First-principles data

| Crystal | Symmetry | Method | Onset of strong absorption (10 per μm) [eV] | Reflectance at 589 nm [%] | Refractive index at 589 nm | Extinction coefficient at 589 nm | Refractive index at 193 nm | Extinction coefficient at 193 nm |
|---|---|---|---|---|---|---|---|---|
| Mo₂CdCaO₈ | #82 | r²SCAN50 | 8.181 | 9.578 | 1.896 | 0.000 | 2.166 | 0.000 |